DFT results

gas-phase dissociative ionization e⁻ + TaCl4(OEt) → TaCl4⁺ + OEt + 2 e⁻ by ωB97M-V//ωB97X-D3(BJ) (remark: not checked against measurements; a structure keeps a stray imaginary mode) → thermochemical threshold at 0 K 11.23 eV
gas-phase ion-pair formation e⁻ + Rh(acac)(C2H4)2 → Rh(C2H4)2⁺ + acac⁻ + e⁻, acac: acetylacetonato by B2GP-PLYP-D3(BJ)//ωB97X-D3(BJ) (remark: not checked against measurements; a ground state's spin is unsure) → thermochemical threshold at 0 K 8.01 eV
gas-phase ion-pair formation e⁻ + GeCl4(PMe3) → GeCl4⁻ + PMe3⁺ + e⁻ by ωB97M-V//ωB97X-D3(BJ) (remark: not checked against measurements) → thermochemical threshold at 0 K 6.22 eV
gas-phase DEA pathway of Mg(NH2)2 with Mg(NH2)⁻ as the ionic fragment and NH2 as the neutral fragment by PBE0-D3(BJ)//ωB97X-D3(BJ) (remark: not checked against measurements) → thermochemical threshold at 0 K 2.39 eV
formation of the InF⁺/H⁻ ion pair in electron collisions with free InHF molecules by B2GP-PLYP-D3(BJ)//ωB97X-D3(BJ) (remark: not checked against measurements) → thermochemical threshold at 0 K 10.11 eV
gas-phase dissociative electron attachment e⁻ + HfCp(OMe)2 → Hf(OMe)2 + Cp⁻ by PBE0-D3(BJ)//ωB97X-D3(BJ) (remark: not checked against measurements) → thermochemical threshold at 0 K 2.52 eV
the gas-phase dissociative electron attachment e⁻ + SnMe2Br2 → SnMeBr2 + CH3⁻ by r2SCAN-D4//ωB97X-D3(BJ) (remark: not checked against measurements) → thermochemical threshold at 0 K 2.67 eV
the gas-phase dissociative electron attachment e⁻ + ZrF3(OH) → ZrF2(OH)⁻ + F by CCSD(T)//ωB97X-D3(BJ) (remark: not checked against measurements) → thermochemical threshold at 0 K 5.89 eV
dissociative ionization of gas-phase H3PO4 by electron impact to give HOPO2OH⁺ + H + 2e⁻, parent molecule: phosphoric acid by ωB97M-V//ωB97X-D3(BJ) (remark: not checked against measurements) → thermochemical threshold at 0 K 15.41 eV
gas-phase DEA pathway of TeBr(NH2) with TeBr⁻ as the ionic fragment and NH2 as the neutral fragment by r2SCAN-D4//ωB97X-D3(BJ) (remark: not checked against measurements) → thermochemical threshold at 0 K -0.08 eV
gas-phase DEA reaction HfOI + e⁻ → HfI + O⁻ by PBE0-D3(BJ)//ωB97X-D3(BJ) (remark: not checked against measurements) → thermochemical threshold at 0 K 6.31 eV
gas-phase dissociative electron attachment e⁻ + Si2H5(NiPr2) → SiH3SiH2NCH(CH3)2 + iPr⁻, parent molecule: (diisopropylamino)disilane by r2SCAN-D4//ωB97X-D3(BJ) (remark: not checked against measurements) → thermochemical threshold at 0 K 3.39 eV
gas-phase DEA reaction TaF3Cl + e⁻ → TaF3 + Cl⁻ by PBE0-D3(BJ)//ωB97X-D3(BJ) (remark: not checked against measurements) → thermochemical threshold at 0 K 0.72 eV
gas-phase DEA pathway of CoF(OH) with CoF⁻ as the ionic fragment and OH as the neutral fragment by ωB97M-V//ωB97X-D3(BJ) (remark: not checked against measurements) → thermochemical threshold at 0 K 2.80 eV
gas-phase dissociative electron attachment e⁻ + SiF(NMe2)3 → Si(NMe2)3 + F⁻ by ωB97M-V//ωB97X-D3(BJ) (remark: not checked against measurements) → thermochemical threshold at 0 K 3.74 eV
gas-phase ion-pair formation e⁻ + SeCl(NMe2) → Se(NMe2)⁺ + Cl⁻ + e⁻ by B2GP-PLYP-D3(BJ)//ωB97X-D3(BJ) (remark: not checked against measurements) → thermochemical threshold at 0 K 6.62 eV